evGW0@r2SCAN predicts that Ba2CPNIBr (Cm, #8) (1/1 superlattice) has an onset of strong absorption (10 per μm) of 4.855 eV, a reflectance at 589 nm of 9.845 %, a refractive index at 589 nm of 1.915, an extinction coefficient at 589 nm of 0.000, a refractive index at 193 nm of 1.994 and an extinction coefficient at 193 nm of 0.732.
DFT-PBEsol gives K2ScInO4 (P-6m2, #187) (2/2 superlattice) an onset of strong absorption (10 per μm) of 4.252 eV, a reflectance at 589 nm of 12.75 %, a refractive index at 589 nm of 2.111, an extinction coefficient at 589 nm of 0.000, a refractive index at 193 nm of 2.164 and an extinction coefficient at 193 nm of 0.773.
N12-SX gives RbAuC2 (P4/mmm) an onset of strong absorption (10 per μm) of 3.007 eV, a reflectance at 589 nm of 12.94 %, a refractive index at 589 nm of 2.124, an extinction coefficient at 589 nm of 0.000, a refractive index at 193 nm of 1.288 and an extinction coefficient at 193 nm of 0.678.
DFT-r2SCAN predicts that tetragonal lead titanate (remark: doubtful: it relaxed to a cell whose proportions differ from the given one's by over 8%) has an onset of strong absorption (10 per μm) of 3.557 eV, a reflectance at 589 nm of 20.47 %, a refractive index at 589 nm of 2.652, an extinction coefficient at 589 nm of 0.000, a refractive index at 193 nm of 2.522 and an extinction coefficient at 193 nm of 1.623. As measured, it has a refractive index of 2.75 (tetragonal, at 589 nm).
HSE12s predicts that Cs2LaScCd2S6 (C2/m, #12) (1/1 superlattice) has an onset of strong absorption (10 per μm) of 3.987 eV, a reflectance at 589 nm of 14.65 %, a refractive index at 589 nm of 2.240, an extinction coefficient at 589 nm of 0.000, a refractive index at 193 nm of 2.102 and an extinction coefficient at 193 nm of 1.280.
DFT-r2SCAN gives K2TaNbO6 (R3m, #160) (1/1 superlattice) an onset of strong absorption (10 per μm) of 3.497 eV, a refractive index at 589 nm of 2.374 and an extinction coefficient at 589 nm of 0.000. Experimentally, KTa0.5Nb0.5O3 (alloy) has a refractive index of 2.275 (film, at 488 nm).
r2SCAN+rVV10 gives Mg2PN3 (Cmc21) an onset of strong absorption (10 per μm) of 5.630 eV, a reflectance at 589 nm of 11.62 %, a refractive index at 589 nm of 2.034, an extinction coefficient at 589 nm of 0.000, a refractive index at 193 nm of 2.697 and an extinction coefficient at 193 nm of 0.527.
DFT-PBEsol gives La4Se3S3 (P-1, #2) (2/2 superlattice) an onset of strong absorption (10 per μm) of 2.315 eV, a reflectance at 589 nm of 29.67 %, a refractive index at 589 nm of 3.372, an extinction coefficient at 589 nm of 0.252, a refractive index at 193 nm of 1.944 and an extinction coefficient at 193 nm of 2.153.